We ran PBEsol on HSE06 geometries on a gold-for-silicon substitution in α-quartz silicon dioxide [P3221] (charge 0, spin 1/2, about C1 symmetry, nucleus: Au with 4 O at 1.88 to 1.92 Å, part of the defect, 1.88 Å from the atom with the most spin) (remark: transition-metal guests' couplings missed their lab check; the orbital term is left out, and may be large) and found that its isotropic hyperfine parameter a for ¹⁹⁷Au is -47.0 MHz and its dipolar part T of the ¹⁹⁷Au hyperfine coupling (A∥ = a_iso + 2T) is -12.8 MHz.